Computed values

Compound; System; Functional; Remark; Lower limit of [log10 R_uptake(H-terminated SiGe) − log10 R_uptake(SiO2)] at 400 °C; Lower limit of [log10 R_uptake(H-terminated SiGe) − log10 R_uptake(SiO2)] at 500 °C; Lower limit of [log10 R_uptake(H-terminated SiGe) − log10 R_uptake(SiO2)] at 600 °C; Upper limit of log10(uptake rate on H-terminated SiGe / uptake rate on SiO2) at 400 °C; Upper limit of log10(uptake rate on H-terminated SiGe / uptake rate on SiO2) at 500 °C; Upper limit of log10(uptake rate on H-terminated SiGe / uptake rate on SiO2) at 600 °C
Si0.5Ge0.5(100)-(2×1), with one H on each dimer atom versus amorphous SiO2 with 4.1 OH per nm²; initial uptake of AsH3 with no inhibitor, precursor at 10 Pa; transition-state theory on optB88-vdW//r2SCAN+rVV10 (no better than guessing on published processes); "r2SCAN+rVV10 missed its lab check on sticking probabilities; first steps on ideal surfaces, not a film's selectivity; one patch of a glass that a learned potential made; the limits are for a further step that takes 1 s or no time; the slab has a lower form; this approach missed its lab check on selectivity"; 3.1; 2.7; 2.4; 5.0; 4.4; 3.9